Calculated properties

compound & symmetry & case & method & ionization energy [eV] \\
\hline
CrP4 & C2/c & (001) surface, ending in 2 P over Cr, from the bulk band edges & r²SCAN & 4.9 \\
Sc2ZrMoO8 & Cmmm & (100) surface, ending in O over O, from the bulk band edges & HSE & 8.2 \\
MnSe2O5 & C2/c & (001) surface, ending in Se over O, from the bulk band edges & r2SCAN+U & 5.8 \\
(130)-oriented Na$_2$LiGaAs$_2$ surface & Cmce & terminated by Na over As, Na, LiGa, As, Na and As, from the bulk band edges & r²SCAN & 3.2 \\
(0001)-oriented SiAsSe$_3$ surface & R$\bar{3}$ & terminated by 3 Se over Si, from the bulk band edges & HSE & 5.5 \\
(101)-oriented MgBeSi$_2$P$_4$ surface & I$\bar{4}$ & terminated by P over Be, from the bulk band edges & HSE & 6.3 \\
(11$\bar{2}$0)-oriented Bi$_2$NiTiO$_6$ surface & R3 & terminated by O over a half-occupied layer of O and O, from the bulk band edges & HSE & 6.7 \\
(110)-oriented Ag$_3$CuIn$_4$Te$_8$ surface & P$\bar{4}$ & terminated by Te over Ag$_2$In$_2$Te$_2$, from the bulk band edges & HSE & 5.4 \\